{"formula": "amorphous Ga-Zn oxide (Ga:Zn = 1:5)", "case": "O atom (neighbours Ga at 1.90 Å (which has 4 O), Zn at 1.96 Å (4 O), Zn at 2.04 Å (4 O), Zn at 2.05 Å (4 O); 2.46 Å from the defect) at interstitial H (charge -1; as H on metal; nearest metals Ga at 1.6 Å, Zn at 2.0 Å, Zn at 2.8 Å, Zn at 2.9 Å and Zn at 3.1 Å)", "xc": "LAK ΔSCF on r2SCAN geometries", "remark": "not checked against measurements; a learned potential made the glass; usually not the lowest form at this charge; includes a lasting rearrangement of the glass; without the cell's charged background, about 0.2 eV higher per unit of positive charge", "ΔBE(O 1s) relative to the O mean in the defect-free film [eV]": 0.12}
{"formula": "SiO₂/strained-Si₀.₅Ge₀.₅(001) (in-plane lattice constant of Si)", "case": "O atom (bonded to 2 Si at 1.61 Å with an angle of 144°; 5.7 Å into the amorphous SiO2 from the interface) in a stack", "xc": "HSE06 ΔSCF", "remark": "atoms' shifts narrowly missed their lab check; one small model of the interface; the alloy is an ordered stand-in", "O 1s XPS peak shift towards higher binding energy from the average position inside the amorphous SiO₂ [eV]": -0.01}
{"formula": "amorphous oxide with a metal composition of In:Ga:Zn = 1:3:2", "case": "O atom (neighbours Zn at 1.95 Å (which has 4 O), Zn at 2.04 Å (4 O), In at 2.10 Å (5 O), In at 2.14 Å (6 O)), quenched structure 2, no defects", "xc": "LAK ΔSCF on r2SCAN geometries", "remark": "not checked against measurements; a learned potential made the glass", "ΔBE(O 1s) relative to the O mean in the defect-free film [eV]": -0.44}
{"formula": "amorphous oxide with a metal composition of In:Ga:Zn = 4:1:1", "case": "O atom (of a hydroxyl; neighbours In at 2.07 Å (which has 6 O), In at 2.21 Å (4 O), In at 2.54 Å (7 O); H at 0.973 Å; 0.97 Å from the defect) at interstitial H (charge -1; as a hydroxyl; nearest metals In at 2.4 Å, In at 2.5 Å, In at 2.8 Å, In at 2.9 Å and In at 2.9 Å)", "xc": "LAK ΔSCF on r2SCAN geometries", "remark": "a learned potential made the glass; it may ionize in a larger cell; metals trap two of the electrons, and in HSE06 such forms are almost never as stable as charge +1; includes a lasting rearrangement of the glass; without the cell's charged background, about 0.2 eV higher per unit of positive charge", "ΔBE(O 1s) relative to the O mean in the defect-free film [eV]": 1.71}
{"formula": "beta-gallium oxide", "case": "vanadium substituting for gallium, charge +2, on the Ga site with 4 O at 1.84 to 1.87 Å, atom: O with 1 V at 1.73 Å and 2 Ga at 1.93 to 2.12 Å, 1.7 Å from the defect", "xc": "HSE06 ΔSCF on r2SCAN geometries", "remark": "such values missed their lab check", "O 1s XPS chemical shift vs. the equivalent site in the defect-free crystal [eV]": 1.52, "O 1s BE shift referenced to the mean over O sites in the pristine host [eV]": 1.65}
{"formula": "amorphous InGaZnO₄", "case": "O atom (of a hydroxyl; neighbours Ga at 1.90 Å (which has 4 O), In at 2.25 Å (6 O); H at 0.988 Å; 0.99 Å from the defect) at interstitial H (charge -1; as a hydroxyl; nearest metals Ga at 2.4 Å, In at 2.6 Å, Ga at 2.7 Å, Zn at 2.8 Å and In at 3.3 Å)", "xc": "HSE06 ΔSCF on r2SCAN geometries", "remark": "a learned potential made the glass; it may ionize in a larger cell; metals trap two of the electrons, and in HSE06 such forms are almost never as stable as charge +1; without the cell's charged background, about 0.2 eV higher per unit of positive charge", "ΔBE(O 1s) relative to the O mean in the defect-free film [eV]": 1.41}
{"formula": "Si(100)-2×1 surface saturated with H–Si–Si–OH dimers, all oriented the same way within a row", "case": "O atom (in C2HF3O2; bonded to C, and to Si of the surface) of reacted CF3COOH (inserted into a surface Si-Si bond), adsorption density 0.85 nm⁻²", "xc": "HSE06 ΔSCF on r2SCAN+rVV10 geometries", "remark": "not checked against measurements; other products may be lower", "O 1s core-level shift with respect to C-bound O in gaseous CF₃COOH [eV]": -2.94}
{"formula": "monoclinic hafnium oxide", "case": "pair made of indium substituting for hafnium and an oxygen vacancy defect, charge +1, on the O site with 3 Hf at 2.04 to 2.14 Å, atom: O with 2 Hf at 2.00 to 2.11 Å and 1 In at 2.15 Å, 2.2 Å from the defect", "xc": "PBEsol ΔSCF on r2SCAN geometries", "remark": "such values missed their lab check", "O 1s XPS chemical shift vs. the equivalent site in the defect-free crystal [eV]": 0.27, "O 1s BE shift referenced to the mean over O sites in the pristine host [eV]": 0.03}
{"formula": "heterostructure of Al₂O₃ on 4H-SiC with (0001) substrate orientation", "case": "O atom (bonded to 1 C at 1.46 Å and 2 Al at 1.88 to 1.90 Å; 0.4 Å into the amorphous Al2O3 from the interface at the C face (000-1) of 4H-SiC) in a stack", "xc": "r2SCAN ΔSCF on HSE06 geometries", "remark": "atoms' shifts narrowly missed their lab check; one small model of the interface", "O 1s XPS peak shift towards higher binding energy from the average position inside the amorphous Al₂O₃ [eV]": 0.10}
{"formula": "amorphous oxide with a metal composition of In:Ga:Zn = 10:1:1", "case": "O atom (of a hydroxyl; neighbours In at 2.07 Å (which has 6 O), In at 2.26 Å (6 O); H at 0.984 Å; 0.98 Å from the defect) at interstitial H (charge +1; as a hydroxyl; nearest metals Ga at 2.4 Å, In at 2.6 Å, In at 2.9 Å, In at 3.1 Å and In at 3.3 Å)", "xc": "r2SCAN ΔSCF", "remark": "a learned potential made the glass; includes a lasting rearrangement of the glass; without the cell's charged background, about 0.2 eV higher per unit of positive charge", "ΔBE(O 1s) relative to the O mean in the defect-free film [eV]": 1.20}
{"formula": "amorphous oxide with a metal composition of In:Ga:Zn = 4:2:3", "case": "O atom (neighbours Zn at 1.89 Å (which has 3 O), Zn at 1.99 Å (4 O), Zn at 2.09 Å (4 O), In at 2.17 Å (5 O); 2.84 Å from the defect) at an O vacancy holding one H (charge +1; as H on metal; the missing O was bonded to 1 In, 1 Ga and 1 Zn; nearest metals Ga at 1.8 Å, In at 2.1 Å, Zn at 2.4 Å, In at 3.2 Å and Zn at 3.3 Å)", "xc": "HSE06 ΔSCF on r2SCAN geometries", "remark": "not checked against measurements; a learned potential made the glass; without the cell's charged background, about 0.2 eV higher per unit of positive charge", "ΔBE(O 1s) relative to the O mean in the defect-free film [eV]": 0.10}
{"formula": "alpha-quartz silica", "case": "pair made of gallium substituting for silicon and sulfur substituting for oxygen, charge +1, atom: O with 1 S at 1.65 Å and 1 Si at 1.70 Å, 1.6 Å from the defect", "xc": "HSE06 ΔSCF on r2SCAN geometries", "remark": "such values missed their lab check", "O 1s core-level shift relative to the perfect crystal [eV]": 1.67}
{"formula": "bixbyite indium oxide", "sg": "#206", "case": "phosphorus substituting for indium, charge +2, on the In site with 6 O at 2.13 to 2.23 Å, atom: O with 1 P at 1.59 Å and 3 In at 2.37 to 2.44 Å, 1.6 Å from the defect", "xc": "PBEsol ΔSCF on r2SCAN geometries", "remark": "such values missed their lab check", "O 1s core-level shift relative to the perfect crystal [eV]": 2.10}
{"formula": "amorphous SiO₂ with an amorphous HfO₂ overlayer", "case": "O atom (bonded to 1 H at 0.96 Å, 1 Si at 1.67 Å and 1 Hf at 2.23 Å; bonded to the added H; 1.6 Å into the amorphous SiO2 from the interface) at interstitial H (charge +1; 2.1 Å into the amorphous SiO2 from the interface) in a stack", "xc": "HSE06 ΔSCF", "remark": "atoms' shifts narrowly missed their lab check; one small model of the interface; includes this model's interface dipole; not converged with the cell's size", "O 1s XPS peak shift toward higher binding energy from the average position inside the amorphous HfO₂ before the defect is introduced [eV]": 3.67}
{"formula": "amorphous Al₂O₃ with an amorphous HfO₂ overlayer", "case": "O atom (bonded to 3 Hf at 2.04 to 2.36 Å; 4.7 Å from the defect's centre; 3.3 Å into the amorphous HfO2 from the interface) at an O vacancy (charge 0; 4.1 Å into the amorphous HfO2 from the interface) in a stack", "xc": "r2SCAN ΔSCF on HSE06 geometries", "remark": "atoms' shifts narrowly missed their lab check; one small model of the interface", "defect-induced shift in the O 1s binding energy of the same atom [eV]": -0.06}
{"formula": "amorphous oxide with a metal composition of In:Ga:Zn = 2:1:1", "case": "O atom (neighbours Ga at 2.03 Å (which has 5 O), In at 2.03 Å (4 O), In at 2.14 Å (5 O), In at 2.39 Å (7 O); 2.75 Å from the defect) at an O vacancy (charge +2; the missing O was bonded to 3 In and 1 Zn; nearest metals In at 2.4 Å, Zn at 2.5 Å, In at 2.6 Å, In at 2.6 Å and In at 3.4 Å)", "xc": "LAK ΔSCF on r2SCAN geometries", "remark": "not checked against measurements; a learned potential made the glass; without the cell's charged background, about 0.2 eV higher per unit of positive charge", "ΔBE(O 1s) relative to the O mean in the defect-free film [eV]": 0.39}
{"formula": "HfO2/SiO2 on Si(001)", "case": "O atom (bonded to 2 Si at 1.63 to 1.64 Å with an angle of 136°; 2.5 Å from the defect's centre; 0.6 Å into the amorphous SiO2 from the Si/SiO2 interface at the channel's upper face) at interstitial H (charge +1; 1.3 Å into the amorphous SiO2 from the Si/SiO2 interface at the channel's upper face) in a stack", "xc": "PBEsol ΔSCF on HSE06 geometries", "remark": "atoms' shifts narrowly missed their lab check; one small model of the interface; not converged with the cell's size", "defect-induced shift in the O 1s binding energy of the same atom [eV]": 0.04, "ΔEB^initial(O 1s) vs. the same atom without the defect [eV]": 0.28}
{"formula": "monoclinic zirconia", "case": "oxygen self-interstitial, charge 0, on the O site with 3 Zr at 2.05 to 2.16 Å, atom: O with 1 O at 1.48 Å and 3 Zr at 2.17 to 2.30 Å, bonded to the defect's own O", "xc": "HSE06 ΔSCF on r2SCAN geometries", "remark": "such values missed their lab check", "O 1s XPS chemical shift vs. the equivalent site in the defect-free crystal [eV]": 2.82, "O 1s BE shift referenced to the mean over O sites in the pristine host [eV]": 2.57}
{"formula": "simulation model 2 of a non-crystalline SiO₂ layer over non-crystalline InGaZnO₄", "case": "O atom (bonded to 2 Si at 1.60 Å with an angle of 166°; 1.3 Å into the amorphous SiO2 from the interface) in a stack", "xc": "HSE06 ΔSCF", "remark": "atoms' shifts narrowly missed their lab check; one small model of the interface; includes this model's interface dipole", "O 1s XPS peak shift towards higher binding energy from the average position inside the amorphous InGaZnO₄ [eV]": 1.91}
{"formula": "Ru(0001) surface with a 1/4 ML p(2×2) oxygen adlayer in hcp hollow sites", "case": "O atom (bonded to H and C; donating 2 H bonds to O) of intact adsorbed acetylacetone (enol), adsorption density 0.99 nm⁻²", "xc": "RPBE ΔSCF on r2SCAN+rVV10 geometries", "remark": "not checked against measurements", "core-level O 1s binding-energy shift (relative to O bonded to H and C in gaseous Hacac, after adding the adsorbate-free surface's work function) [eV]": -0.46}
{"formula": "amorphous Al2O3 on amorphous InGaZnO4", "case": "O atom (bonded to 1 H at 0.99 Å, 2 Zn at 2.03 to 2.06 Å and 1 In at 2.23 Å; bonded to the added H; 3.0 Å into the amorphous InGaZnO4 from the interface) at interstitial H (charge +1; 2.2 Å into the amorphous InGaZnO4 from the interface) in a stack", "xc": "r2SCAN ΔSCF on HSE06 geometries", "remark": "atoms' shifts narrowly missed their lab check; one small model of the interface; includes a wider rearrangement of the stack", "O 1s XPS peak shift toward higher binding energy from the average position inside the amorphous InGaZnO₄ before the defect is introduced [eV]": 1.84}
{"formula": "bare hexagonal La2O3(0001)", "case": "surface O atom (bonded to La, and to Mo of the adsorbate; 1.8 Å above the adsorbate-free surface's top heavy atom) beside the adsorbed product of the step MoO2Cl2 → MoO2Cl* + Cl*, coverage 0.83 per nm²", "xc": "PBEsol ΔSCF on r2SCAN+rVV10 geometries", "remark": "its lab check passed, but had no case like this; the substrate's O line converged slowly; the product may have lower forms; a little less sure, as it converged slowly", "O 1s relative binding energy (substrate line set to zero) [eV]": 1.06}
{"formula": "amorphous Al2O3 on amorphous InGaZn4O7", "case": "O atom (bonded to 2 Al at 1.73 to 1.78 Å and 1 Zn at 2.10 Å; 2.6 Å from the defect's centre; 0.2 Å into the amorphous InGaZn4O7 from the interface) at C on O's site with added H (charge -1; 1.6 Å into the amorphous InGaZn4O7 from the interface) in a stack", "xc": "HSE06 ΔSCF", "remark": "atoms' shifts narrowly missed their lab check; one small model of the interface; a lower structure may be missing", "defect-induced shift in the O 1s binding energy of the same atom [eV]": -0.69}
{"formula": "clean (110)-oriented NiAl surface", "case": "O atom (bonded to H and C, and to Al of the surface) of intact adsorbed iPrOH, adsorption density 1.08 nm⁻²", "xc": "PBEsol ΔSCF on r2SCAN+rVV10 geometries", "remark": "not checked against measurements", "core-level O 1s binding-energy shift (relative to O bonded to H and C in gaseous iPrOH, after adding the adsorbate-free surface's work function) [eV]": -0.12}